Q: What does GGA-PBEsol give for Ca1 Mo1 O3 (space group Cmcm, no. 63)?
A: The lattice constant a is 2.912 Å, the lattice constant b is 10.24 Å, the lattice constant c is 7.420 Å, the density is 5.524 g/cm³, the mean distance to the nearest neighbour is 2.079 Å and the shortest distance from Ca to its first shell of neighbours is 2.374 Å.
In the lab, Ca1 Mo1 O3 (perovskite type, Pnma) shows a density of 5.171 g/cm³ (X-ray cell volume).